First-principles data

When Ta-site P in amorphous TaN (averaged over sites) is calculated with RPBE on r2SCAN geometries (remark: not checked against measurements; a learned potential made the glass), the site-substitution energy against elemental bulk P and Ta is 2.41 eV.
When Mo self-diffusion along the Σ7 (321)[-111] symmetric tilt grain boundary in bcc Mo is calculated with RPBE (remark: the same calculation in r2SCAN missed its lab check), the Em(V_Mo) along [1̄11] is 1.06 eV, the Em(V_Mo) along [14̄5] is 1.44 eV, the Mo self-interstitial Em ∥ [1̄11] is 0.51 eV and the Mo self-interstitial Em ∥ [14̄5] is 1.79 eV.